| compound | space group | theory | enthalpy of formation [eV per atom] |
|---|---|---|---|
| EuAlBS4 | #23 | r²SCAN+rVV10 | -1.3 |